According to the study of doping limits (r2SCAN+rVV10, against HSE06's band edges), CuGaSiSe4 in #82 has an n-type doping limit (E_CBM − E_F) of 1.24 eV and an E_pin(p-type) − E_VBM of 0.23 eV.
At the the study of a defect (r2SCAN, against HSE06's band edges) level, a vanadium dopant on a scandium site in YSc3O6 in #206 shows a mid-gap defect formation energy in the most favourable chemical-potential limit of 0.44 eV.
According to r2SCANh, SrNb2O4 in #57 has a heat of formation of -2.9 eV/atom.
According to r2SCAN+rVV10, rhombohedral diantimony tritelluride in #166 has an energy cost of exfoliation per unit area (ΔE_exf) of 20.4 meV/Å² and an exfoliation energy E_exf (dispersion term omitted) of 5.53 meV/Å².
At the r2SCAN level, RbNdZnSe3 in #63 shows a heat of formation of -1.6 eV/atom.
According to r2SCAN, ScTi2Al5 in #139 has a volume per atom of 17 Å3/atom.
At the r2SCAN level, Ni4ZnGa3 in R3 shows a heat of formation of -0.3 eV/atom.
According to r2SCAN, ScInIrO6 in P321 has a compression modulus of 168 GPa.